Calculated properties

crystal  symmetry  case  method  result
Co1 Mn1 Pd3 Pt3  Pmm2  [010], [100] shear strain component = +6.75%  DFT-PBE  average distance from each atom to its closest neighbor 2.661 Å; minimum first-shell coordination distance d$_{min}$ of Pd 2.661 Å; longest Pd–neighbour distance in the first coordination sphere 2.847 Å
Bi2 Sn1 Te4  -  sheet, at the lattice parameters of GeBi$_2$Te$_4$  DFT-PBEsol  average distance from each atom to its closest neighbor 3.060 Å; z$_{max}$ − z$_{min}$ of the atomic positions 11.39 Å; average Sn-site bond length (6 nearest neighbors) 3.108 Å
Be3 Bi2 Ga1 P1  P$\bar{6}$m2  at the lattice parameters of Be$_3$InPBi$_2$  DFT-PBE  average distance from each atom to its closest neighbor 2.480 Å; average Ga-site bond length (12 nearest neighbors) 3.660 Å
ordered Ga$_{0.5}$Al$_{0.5}$P  P$\bar{4}$m2  (001) in-plane biaxial strain of +2%, no out-of-plane cell relaxation  DFT-PBE  average distance from each atom to its closest neighbor 2.413 Å; minimum first-shell coordination distance d$_{min}$ of P 2.411 Å; longest P–neighbour distance in the first coordination sphere 2.422 Å
NiBi2SiO6  R3  -  DFT-PBEsol  average distance from each atom to its closest neighbor 1.943 Å; unit-cell parameter a 5.416 Å; lattice constant c 13.14 Å; average Si-site bond length (6 nearest neighbors) 1.819 Å
ordered W$_{0.25}$Mo$_{0.75}$O$_3$  Pm  [100], [001] shear strain component = +1.8%  rev-vdW-DF2  average distance from each atom to its closest neighbor 1.778 Å; minimum first-shell coordination distance d$_{min}$ of O 1.680 Å; longest O–neighbour distance in the first coordination sphere 1.955 Å
tetragonal SrRuO$_3$  I4/mcm  (001) in-plane biaxial strain of +2.25%, no out-of-plane cell relaxation  DFT-PBEsol  average distance from each atom to its closest neighbor 2.111 Å; minimum first-shell coordination distance d$_{min}$ of Ru 1.978 Å; longest Ru–neighbour distance in the first coordination sphere 2.012 Å
ordered GaP$_{0.625}$As$_{0.375}$  Pm  (100) in-plane biaxial strain of +1.5%, no out-of-plane cell relaxation  DFT-PBE  average distance from each atom to its closest neighbor 2.420 Å; minimum first-shell coordination distance d$_{min}$ of As 2.472 Å; longest As–neighbour distance in the first coordination sphere 2.509 Å
Ba1 Bi1 Ca1 O6 Y1  F$\bar{4}$3m  at the lattice parameters of BaCaYSbO$_6$  DFT-PBE  average distance from each atom to its closest neighbor 2.245 Å; average Bi-site bond length (6 nearest neighbors) 2.053 Å
Ge2 Hf1  Cmcm  [010], [001] shear strain component = +3%  DFT-PBEsol  average distance from each atom to its closest neighbor 2.649 Å; minimum first-shell coordination distance d$_{min}$ of Ge 2.557 Å; longest Ge–neighbour distance in the first coordination sphere 2.886 Å
ordered Cs$_{0.5}$Rb$_{0.5}$Ga$_3$  Cm  [010], [100] shear strain component = +5.4%  DFT-PBEsol  average distance from each atom to its closest neighbor 2.798 Å; minimum first-shell coordination distance d$_{min}$ of Rb 3.517 Å; longest Rb–neighbour distance in the first coordination sphere 4.238 Å
Ge1 O4 Ti1  Cmmm  (100) in-plane biaxial strain of +2%, no out-of-plane cell relaxation  DFT-PBE  average distance from each atom to its closest neighbor 1.954 Å; minimum first-shell coordination distance d$_{min}$ of Ti 1.960 Å; longest Ti–neighbour distance in the first coordination sphere 2.061 Å
AlPbTe  R-3m  on the lattice of GaPbTe  rev-vdW-DF2  average distance from each atom to its closest neighbor 2.736 Å; average Al-site bond length (4 nearest neighbors) 2.718 Å
Cd1 S1 Se1 Sn1  Pmc2$_1$  at the lattice parameters of SnGeSSe  rVV10  average distance from each atom to its closest neighbor 2.734 Å; average Cd-site bond length (3 nearest neighbors) 2.721 Å
Ba2 O6 Sn1 Ta1  P4/mmm  (001) in-plane biaxial strain of +3.6%, no out-of-plane cell relaxation  DFT-PBEsol  average distance from each atom to its closest neighbor 2.255 Å; minimum first-shell coordination distance d$_{min}$ of Ta 1.945 Å; longest Ta–neighbour distance in the first coordination sphere 2.149 Å
Sr2HfRuO6  P4/mcc  +2.4% biaxial strain in the (001) plane, other dimensions held  DFT-PBE  average distance from each atom to its closest neighbor 2.177 Å; minimum first-shell coordination distance d$_{min}$ of Ru 2.040 Å; longest Ru–neighbour distance in the first coordination sphere 2.047 Å